At the evGW0 from r²SCAN level, hexagonal WSi2 [P6222] shows a least direct gap by evGW0 of 0.88 eV.
At the r²SCAN+rVV10 level, MgB2C2 [Pnnm] shows a net moment of 0.00 μB per atom.
According to r²SCAN, the (111) La₂Pt₄Ga₃ surface [Cmce, no. 64] has a work function of 3.08 eV.
At the AMSET without the carriers' screening of phonons (r²SCAN's bands fitted to HSE06's, with spin-orbit coupling) level, Na₂ZnPtO₄ [P2/m, no. 10] shows a share of polar phonons in the pure crystal's scattering of holes at 600 K of 99 %, a ratio of the best axis's peak power factor with holes at 600 K by AMSET to the worst axis's at that doping of 19.3, a peak power factor with holes at 600 K by AMSET along the best axis of 6.5 μW/(cm K²), a conductivity with 10¹⁹ holes per cm³ at 600 K by AMSET of 3 S/cm and a mobility with 10¹⁹ holes per cm³ at 600 K by AMSET of 2 cm²/(V s).
At the r²SCAN level, AlNb₃O₉ [Pmc2₁, no. 26] shows a volume of 11.8 Å³ per atom.
At the r²SCAN level, FeCo₅Ga₂ [R3̄m, no. 166] shows a volume of 11.5 Å³ per atom.
According to r²SCAN+U, PrVO₃ [P2₁/c, no. 14] has a bulk modulus of 183 GPa.
At the r²SCAN+U level, a (011̄) slab of rhodonite (MnSiO₃) [P1̄, no. 2] shows a surface energy of 0.68 J/m².
At the DD-RSH-CAM with spin-orbit coupling level, margarosanite (Ca₂PbSi₃O₉) shows a theoretical excess of the least direct gap over the band gap by DD-RSH-CAM of 0.01 eV.
At the r²SCAN, from the optical spectrum level, ordered Hf₀.₅Ti₂.₅C₂ [Cm, no. 8] shows a plasma energy of the free electrons of 3.38 eV.
According to AMSET without the carriers' screening of phonons (r²SCAN's bands fitted to HSE06's, with spin-orbit coupling), Y₂BeO₄ [Pnma, no. 62] has a share of polar phonons in the pure crystal's scattering of electrons at 900 K of 99 %, a ratio of the best axis's peak power factor with electrons at 900 K by AMSET to the worst axis's at that doping of 2.3, a peak power factor with electrons at 900 K by AMSET along the best axis of 2.4 μW/(cm K²), a conductivity with 10¹⁹ electrons per cm³ at 900 K by AMSET of 8 S/cm and a mobility with 10¹⁹ electrons per cm³ at 900 K by AMSET of 5 cm²/(V s).
At the r²SCAN with the gap of HSE06, with independent particles level, Hg3(AsO4)2 [P21/c] shows a film's extinction coefficient k at 193 nm of 0.69 and a film's refractive index n at 193 nm of 2.00.
According to r²SCAN, YGa₄ [Imma, no. 74] has a net moment of 0.00 μB per atom.
At the r²SCAN level, the (110) Ti₂SnO₆ surface [P4₂/mnm, no. 136] shows a surface energy of 0.77 J/m².
According to HSE06, AgPtO₂ [P2/m, no. 10] has an energy of formation of -0.36 eV per atom.
At the r²SCAN level, the (111) surface of TiVTc2 [Fm-3m] shows a surface energy of 3.18 J/m².
At the r²SCAN+rVV10 level, Mn5Co3 [Cmmm] shows a bulk modulus of 152 GPa.
According to HSE06, InGeTe3 [P-31m] has a theoretical least direct gap of 1.33 eV, a theoretical band gap with spin-orbit coupling of 0.98 eV, a density of 5.53 g/cm³ and an energy above competing phases of -10 meV/atom.
At the strained cells' stresses (r²SCAN+rVV10) level, Pb2Sb2Te4S [P-3m1] (temperature: 600, bands: hse06, carriers: electrons, doping: 19) shows a longitudinal modulus, as AMSET was given it of 66 GPa.
According to r²SCAN+rVV10, Mg₂Cd₂TeSe₃ [C2, no. 5] has a density of 4.61 g/cm³, an energy above competing phases of 49 meV/atom and a cohesive energy of 3.11 eV/atom.
At the r²SCAN+rVV10 level, MgCdSn2P4 [I-4] shows a net moment of 0.00 μB per atom.
At the HSE06+D3 level, Cu2ZnGeSe2S2 [C2] shows a volume of 19.6 Å³ per atom.
According to r²SCAN, the (110) CaGeN surface [P4/nmm, no. 129] has a surface energy of 0.54 J/m².
At the HSE06+D3 level, P4S3 [Pnma] shows a net moment of 0.00 μB per atom.
At the r²SCAN level, Sr2F5 [R3m] (remark: the magnetic order is undecided) shows a largest atomic moment of 0.58 μB, a magnetisation of 0.12 T and a lead of parallel spins over the best other order of 0.0 meV per magnetic atom.
According to r²SCAN, delta′-NbN [P6₃/mmc, no. 194] has a phonon-limited resistivity at 300 K along the best direction of 15.35 μΩ cm.
At the r²SCAN+rVV10 level, TlBS2 [R-3c] shows a density of 4.84 g/cm³, an energy above competing phases of 25 meV/atom and a cohesive energy of 4.23 eV/atom.
At the Meep, on r²SCAN level, Ti2GaN [P63/mmc] (gap: HSE06) shows a mask's difference in best focus between two pitches of 9.5 nm and a contrast of the mask's dense lines of 92.0 %.
At the HSE06 level, ZnWO4 [P2/c] shows a theoretical least direct gap of 4.43 eV.
At the r²SCAN level, Ag₂InAlO₄ [P3̄m1, no. 164] shows a volume of 12.8 Å³ per atom.
At the Boltzmann equation in r²SCAN+rVV10, with Hg's mass set to 65.4 level, ordered Hg₀.₂Cd₀.₈Te [R3m, no. 160] (temperature: 300, mass of: Hg, mass: 65.4) shows a mean lattice thermal conductivity at 300 K by the Boltzmann equation in r2SCAN, with one element's mass changed of 2.17 W/(m K), a lattice thermal conductivity in its best direction at 300 K by the Boltzmann equation in r2SCAN, with one element's mass changed of 2.28 W/(m K), a lattice thermal conductivity in its worst direction at 300 K by the Boltzmann equation in r2SCAN, with one element's mass changed of 1.97 W/(m K), a ratio of the best direction's lattice thermal conductivity to the worst's at 300 K by the Boltzmann equation in r2SCAN, with one element's mass changed of 1.16, a mean lattice thermal conductivity with one isotope of each element at 300 K by the Boltzmann equation in r2SCAN, with one element's mass changed of 2.19 W/(m K) and a mean width of the phonons, as a share of their frequency, at 300 K by the Boltzmann equation in r2SCAN, with one element's mass changed of 4.13 %.
At the Boltzmann equation in r²SCAN+rVV10 level, BiCuPtS₃ [P2₁2₁2₁, no. 19] shows a share of the lattice thermal conductivity that is tunnelling between modes at 300 K by the Boltzmann equation in r2SCAN of 3.83 %, a ratio of the best direction's lattice thermal conductivity to the worst's at 300 K by the Boltzmann equation in r2SCAN of 1.54, a lattice thermal conductivity in its worst direction at 300 K by the Boltzmann equation in r2SCAN of 2.31 W/(m K), a mean width of the phonons, as a share of their frequency, at 300 K by the Boltzmann equation in r2SCAN of 1.15 % and a mean lattice thermal conductivity in r2SCAN with dispersion forces at 300 K of 2.87 W/(m K).